First-principles data

Compound & Symmetry & Theory & Theoretical min. direct gap [eV] \\
\hline
C$_{16}$H$_{12}$N$_{8}$O$_{2}$ & P$\bar{1}$ & SCAN0 & 3.950 \\